DFT results

| Formula | Space group | System | Method | Quadrupole coupling eQVzz/h of ⁶⁹Ga [MHz] | Field-gradient asymmetry η | Net spin on the atom (in its Voronoi cell) [electrons] | Net s spin on the atom (in its PAW sphere) [electrons] | Net p spin on the atom (in its PAW sphere) [electrons] | Net d spin on the atom (in its PAW sphere) [electrons] |
|---|---|---|---|---|---|---|---|---|---|
| wurtzite GaN | P63mc | Ag on Ga's site, charge 0, spin 1, about Cs symmetry, nucleus: Ga with 4 N at 1.94 to 1.95 Å, 1.94 Å from the atom with the most spin, mean of 2 alike, the higher in axial coupling's size of 2 such | HSE06 | 7.84 | 0.14 | -0.001 | -0.003 | -0.004 | 0.006 |